First-principles data

r2SCAN+rVV10 predicts that Pb1 Tb4 Te3 (No. 221) has a K$_0$ of 68 GPa.